Simulation summary

| Formula | Symmetry | System | Method | Remark | Result |
|---|---|---|---|---|---|
| 4H-silicon carbide | #186 | magnesium-for-carbon substitution, neutral defect at the C k site of the 4H polytype, off-site Mg after relaxation (similar to a vacancy–interstitial pair), isotropic average | HSE06 (partly with r2SCAN force constants) + T-matrix and Boltzmann transport | the same calculation in r2SCAN missed its lab check; from a small supercell, whose images affect the defect strongly | n_defect for a 10% reduction in κL at 300 K 2.3e+18 cm⁻³; n_defect for a 50% reduction in κL at 300 K 3.8e+19 cm⁻³ |
| hexagonal gallium nitride | - | boron at an interstitial site, q = +3, w/o free-carrier scattering, directional avg. | PBEsol (partly with r2SCAN force constants) + T-matrix and Boltzmann transport | the same calculation in r2SCAN missed its lab check on dopants that give free carriers; the defect's scattering is probably a little low; from a small supercell, whose images affect the defect strongly; rough, as an atom is too loosely held to be harmonic; the force constants are rough | n_defect for a 10% reduction in κL at 300 K 8.9e+17 cm⁻³; n_defect for a 50% reduction in κL at 300 K 1.6e+19 cm⁻³ |
| indium gallium zinc oxide (ZnInGaO4) | #160 | gold-for-gallium substitution, charge-neutral defect, ordered configuration, averaged over crystal directions | HSE06 (partly with r2SCAN force constants) + T-matrix and Boltzmann transport | the same calculation in r2SCAN missed its lab check; the real, disordered material conducts heat much less well | n_defect for a 10% reduction in κL at 300 K 1.6e+19 cm⁻³; n_defect for a 50% reduction in κL at 300 K 3.7e+20 cm⁻³ |
| rock-salt magnesium oxide | - | yttrium-for-magnesium substitution, defects of charge +1, ignoring scattering from mobile carriers | r2SCAN + T-matrix and Boltzmann transport | this method missed its lab check on dopants that give free carriers; the defect's scattering is probably a little low | n_defect for a 10% reduction in κL at 300 K 2.4e+19 cm⁻³; n_defect for a 50% reduction in κL at 300 K 4.2e+20 cm⁻³ |
| diamond (carbon) | - | molybdenum at a substitutional site, charge-neutral, N↑ − N↓ = 2 | r2SCAN + T-matrix and Boltzmann transport | this method missed its lab check; leaves out scattering by the defect's spin or reorientation | n_defect for a 10% reduction in κL at 300 K 1.3e+18 cm⁻³; n_defect for a 50% reduction in κL at 300 K 1.8e+19 cm⁻³ |
| boron nitride (BN) | #216 | carbon-for-nitrogen substitution, defects of charge -1, ignoring scattering from mobile carriers | PBEsol (partly with r2SCAN force constants) + T-matrix and Boltzmann transport | the same calculation in r2SCAN missed its lab check on dopants that give free carriers; the defect's scattering is probably a little low | n_defect for a 10% reduction in κL at 300 K 6.4e+20 cm⁻³ |
| α-Al2O3 | R-3c | vacancy on O's site, charge +2, no free-carrier scattering, averaged over directions | HSE06 (partly with r2SCAN force constants) + T-matrix and Boltzmann transport | the same calculation in r2SCAN missed its lab check on dopants that give free carriers; the defect's scattering is probably a little low; a lower structure may have been missed; this charge state may not be the stable one | n_defect for a 10% reduction in κL at 300 K 5.2e+19 cm⁻³; n_defect for a 50% reduction in κL at 300 K 7.7e+20 cm⁻³ |
| wurtzite aluminum nitride | - | silicon-for-nitrogen substitution, q = -1, w/o free-carrier scattering, directional avg. | HSE06 (partly with r2SCAN force constants) + T-matrix and Boltzmann transport | the same calculation in r2SCAN missed its lab check on dopants that give free carriers; the defect's scattering is probably a little low; the change in the bonds probably reaches beyond the atoms calculated | n_defect for a 10% reduction in κL at 300 K 3.8e+18 cm⁻³; n_defect for a 50% reduction in κL at 300 K 6.2e+19 cm⁻³ |